We ran DFT (r2SCAN) on HgCl (I4/mmm) (-2% biaxial strain in the (100) plane) and found that its mean electron mass is 0.50 m_e.
We ran DFT (LDA) on SrPbHfTiO6 (Pmmm) (-1.5% biaxial strain in the (001) plane) and found that its hole mass (harmonic mean over directions) is 0.488 m_e.
When Ga4Al2N3As3 (P3m1) (-3% biaxial strain in the (0001) plane) is calculated with DFT (PBEsol), the volume is 15.7 Å³/atom.
When Ti2N2O (Cmc21) is calculated with DFT (r2SCAN), the energy of formation is -2.07 eV/atom.
We ran DFT (PBEsol) on Co3Cu (Pmmm) and found that its density of states within about 0.2 eV of the Fermi level is 1.121 states/eV per atom, its mean Fermi velocity is 2.742 10⁵ m/s, its spin polarisation near the Fermi level is -72.42 % and its largest spin moment on one atom is 1.615 μB.
We ran DFT (PBE) on SiGe (I-4m2) and found that its volume is 17.2 Å³/atom.
We ran Stillinger-Weber (force field) on ordered Cd0.5Hg0.5S (P3m1) (+1.6% biaxial strain in the (10-10) plane) and found that its volume is 25.5 Å³/atom.
When RuNiCu2 (Cm) (+2% biaxial strain in the (100) plane) is calculated with DFT (r2SCAN), the density of states within about 0.2 eV of the Fermi level is 0.784 states/eV per atom, the mean Fermi velocity is 2.508 10⁵ m/s, the spin polarisation near the Fermi level is -39.17 % and the largest spin moment on one atom is 0.665 μB.
We ran revPBE+D3(BJ) on Ga2TeSe (P-6m2) (-3% uniaxial strain along [1-100]) (remark: doubtful) and found that its mean electron mass is 0.08 m_e.
We ran HSE06@PBE on inverse spinel MgGa2O4 (Imma) (-0.8% uniaxial strain along [010]) and found that its calculated band gap is 4.50 eV.
When ordered In0.5Ga0.5Se (P63mc) is calculated with r2SCAN+rVV10, the volume is 27.0 Å³/atom.
When tin(IV) oxide (P6222) is calculated with mBJ, the calculated band gap is 3.72 eV. Experiment gives SnO2 (P42/mnm) a band gap of 3.5 eV (n-type electrode).
When Ga2BP3 (P3m1) is calculated with PET-OMAD-S (machine-learned potential), the energy of formation is -0.20 eV/atom.
When Au2Ni3Sn2 (Cm) is calculated with DFT (PBE), the lattice constant a is 11.72 Å, the lattice constant b is 4.073 Å, the lattice constant c is 5.335 Å, the density is 11.28 g/cm³, the mean distance to the nearest neighbour is 2.553 Å and the β of the conventional cell is 111.1 °.
We ran PET-OMAD-S (machine-learned potential) on a 2D form of SbInSe2Te (+1% biaxial strain in its plane) and found that its lowest optical phonon at the zone centre (negative if imaginary) is 31.07 cm⁻¹.
When Ca2HfNbO6 (P4/mmm) is calculated with DFT (PBE), the volume is 13.5 Å³/atom.